Simulation summary

| compound | symmetry | system | functional | remark | activation energy of F's diffusion in the perfect crystal, in dynamics under a potential corrected by DFT [eV] |
|---|---|---|---|---|---|
| Pb₂BaF₆ | Immm | element: F, temperature: 800, vacancies: 0 | PET-MAD corrected by r2SCAN+U, by classical dynamics | from a line fitted to a curved Arrhenius plot | 0.42 |